Simulation summary

When the (001) surface plane of ThRuTe (P4/nmm) is calculated with r²SCAN+rVV10, the surface energy per unit area is 0.2 J/m2. We ran r²SCAN+rVV10 on the (001) surface plane of BaNiRuAs₂ (P4/nmm) (spin-restricted) and found that its surface energy per unit area is 0.9 J/m2. We ran r²SCAN+rVV10 on the (110) surface plane of Pd₃In₃Ga₄ (Im3̄m) and found that its surface energy per unit area is 1.1 J/m2. We ran GGA-PBE on the (100) surface plane of Ca₅Au₄ (P2₁/c) and found that its surface energy per unit area is 0.5 J/m2.